Q: What does HISS give for a (100) slab of V$_{4}$NiGa [Cmmm] (9.8 Å thick film)?
A: The work function is 4.35 eV.

Task: estimate the r²SCAN result for a (11$\bar{2}$0) slab of La$_{2}$AuZnSi$_{2}$ [P$\bar{6}$m2] (6.4 Å thick film).
Answer: work function 3.71 eV

Task: estimate the PBEsol result for the (11-20) surface of IrCu3Al6 [P3m1] (8.3 Å film).
Answer: work function 4.68 eV

Task: estimate the PBEsol result for a (10$\bar{1}$1) slab of La$_{2}$AuAl$_{6}$Ge$_{4}$ [R$\bar{3}$m] (11.0 Å thick film).
Answer: work function 3.52 eV

Task: estimate the HSE06 result for a (100) slab of In$_{3}$BiSe [P2$_{1}$/m] (19.5 Å thick film).
Answer: work function 4.49 eV

Q: What does HSE06 give for a (11$\bar{2}$0) slab of Pt$_{2}$PdGe$_{4}$ [R$\bar{3}$m] (9.9 Å thick film)?
A: The work function is 4.72 eV.

Task: estimate the r²SCAN result for a (100) slab of SrPt$_{2}$CuGa [I$\bar{4}$m2] (6.3 Å thick film) (remark: doubtful).
Answer: work function 3.69 eV

Task: estimate the r2SCAN+SOC result for the (010) surface of TaW2Mo [Imm2] (6.7 Å film).
Answer: work function 4.83 eV

Task: estimate the HISS result for a sheet of TaMoS$_{3}$Se [Cm] (2 layers thick) (remark: doubtful).
Answer: work function 6.16 eV

Q: What does r²SCAN give for a neutral Pd vacancy in a sheet of Pd2Se3 (20-atom cell)?
A: The work function is 5.37 eV.

Q: What does HSE06 give for a (010) slab of Mg$_{2}$RhNiSb$_{2}$ [Ibam] (18.6 Å thick film)?
A: The work function is 4.01 eV.

Q: What does PBEsol give for a (111) slab of Hf$_{2}$Ru$_{6}$C [Fm$\bar{3}$m] (18.3 Å thick film)?
A: The work function is 4.85 eV.

Q: What does HSE06 give for a (100) slab of ScAgGa [Immm] (8.9 Å thick film)?
A: The work function is 4.32 eV.

Task: estimate the HSE06 result for a (311) slab of L12 VIr$_{3}$ (3.4 Å thick film).
Answer: work function 4.62 eV

Task: estimate the PBEsol result for a (10$\bar{1}$0) slab of Ti$_{2}$GaN [P6$_{3}$/mmc] (10.3 Å thick film).
Answer: work function 3.91 eV

Q: What does PBEsol give for a (001) slab of Sr$_{5}$Sn$_{2}$ [C2/c] (8.4 Å thick film)?
A: The work function is 2.96 eV.

Task: estimate the r²SCAN result for a (001) slab of WPd$_{4}$ [I4/m] (5.7 Å thick film).
Answer: work function 4.62 eV

Task: estimate the vdW-DF2 result for a (110) slab of HfTiCu [I4mm] (10.7 Å thick film).
Answer: work function 4.27 eV

Task: estimate the r2SCAN+rVV10 result for a (110) slab of YAg$_{2}$Al [Fm$\bar{3}$m] (9.5 Å thick film).
Answer: work function 3.68 eV

Task: estimate the BLYP result for the (10-11) surface of AlB2-type TiB2 [P6/mmm] (12.1 Å film).
Answer: work function 4.19 eV
Measurements on TiB2 (P6/mmm) find a work function of 4.1 eV (298 K).

Task: estimate the r²SCAN result for a (11$\bar{2}$0) slab of CrN$_{2}$ [P$\bar{6}$m2] (8.0 Å thick film) (remark: doubtful).
Answer: work function 3.31 eV

Q: What does HSE06 give for a (010) slab of IrSbP [P2$_{1}$/c] (9.3 Å thick film)?
A: The work function is 4.92 eV.

Q: What does LDA give for a (110) film of CrAl (ca. 11 Å thick, outermost aluminum exchanged for zinc) (remark: doubtful)?
A: The work function is 3.92 eV.

Q: What does HSE06 give for a (10$\bar{1}$0) slab of Mn$_{2}$ZnC [P6$_{3}$/mmc] (4.9 Å thick film)?
A: The work function is 3.76 eV.